Zn on Si's site near the interface of amorphous SiO2 on amorphous InGaZnO4 (2.1 Å into the amorphous SiO2 from interface 2, at a site bonded to 4 O) was studied in r2SCAN meta-GGA (remark: one site in one model; a metastable level in HSE06; includes a wider rearrangement of the stack; involves a charge at which the stack's own anions bond to each other; not converged with the cell's size; the same calculation in HSE06 missed its lab check), where its defect level (0/-1) above EV of a-InGaZnO4 equals 0.81 eV.